Computed values

Task: estimate the PBEsol+DMFT result for chromium at the boron position (site 2 of 4) in β-B₃Si (1 of 24 replaced).
Answer: largest long-lived d-shell local moment in the paramagnetic state 2.968 μ_B and max. d-shell μ_inst 3.252 μ_B

Task: estimate the LDA result for a neutral missing palladium atom in MgScPdNi (#216) (supercell of 32 atoms).
Answer: density of states N(E) averaged over approximately E_F ± 0.4 eV 0.628 states/eV per atom

Q: What does r2SCAN give for a neutral aluminum-on-scandium antisite (next to 8 Sc and 4 Sn) in Sc₆AlSn (#123) (32-atom cell, μ_i = μ_i(pure element))?
A: The formation energy E_f is -0.3 eV.

Q: What does HSEsol give for a (0001) surface slab of Y₃Co₂ (thickness ≈ 12 Å, La substituted for the outermost Y)?
A: The calculated band gap is 0.0 eV.

Q: What does MS-PBEl give for Mg₂InCuAl₃Ge₂ (#38)?
A: The cell volume per atom is 18 A^3/atom.

Q: What does r2SCAN give for a neutral zinc-on-hafnium antisite in Hf₄CuZn (#124) (supercell of 24 atoms)?
A: The density of states N(E) averaged over approximately E_F ± 0.4 eV is 0.926 states/eV per atom.

Task: estimate the r2SCAN+D3(BJ) result for a neutral missing scandium atom in ScZn₂ (#189) (Sc-rich environment, 27 atoms per supercell).
Answer: formation energy E_f 2.9 eV

Task: estimate the HSEsol result for strontium at the calcium position (20-fold site) in Ca₃Pd₂Au₇ (#12) (1 of 9 replaced).
Answer: density of states N(E) averaged over approximately E_F ± 0.4 eV 0.298 states/eV per atom

Task: estimate the r2SCAN result for HfZr₂Ga₂ (#127) (remark: doubtful: a missing or small moment may come from starting with too little spin, or none).
Answer: density of states N(E) averaged over approximately E_F ± 0.4 eV 0.965 states/eV per atom

Task: estimate the PBEsol result for AlIn₄P₃Sb₂ (#44).
Answer: formation energy from the elements -0.2 eV/atom

Task: estimate the r2SCAN result for TiNb₂Mo₄Al (101̄0) (#166) (5.2 Å thick film).
Answer: mean nearest-neighbor separation 2.519 angstrom, slab thickness between the outermost nuclei 4.160 angstrom and shortest interatomic contact 2.379 angstrom

Q: What does rVV10 give for a two-dimensional structure of InSb₂Se (#160) (3L)?
A: The density of states N(E) averaged over approximately E_F ± 0.2 eV is 0.433 states/eV per atom.

Q: What does vdW-DF-C09 give for LaPd₂Sn₂ (#12)?
A: The cell volume per atom is 23 A^3/atom.

Q: What does r2SCAN give for the (010) surface of BaHOCl (Pnma) (11.9 Å film)?
A: The electron affinity (EA) is 0.7 eV.

Q: What does OFR2 give for the (110) surface of Mg2Sc3Cu (P4/mmm) (9.2 Å film)?
A: The density of states N(E) averaged over approximately E_F ± 0.2 eV is 1.141 states/eV per atom.

Q: What does HSE06 give for platinum at the palladium position in CsCl-type MnPd (1 of 16 replaced)?
A: The density of states N(E) averaged over approximately E_F ± 0.4 eV is 0.359 states/eV per atom, the net magnetic moment of the simulation cell (spin only) is 0.000 μ_B and the highest spin moment of any atom is 4.412 μ_B.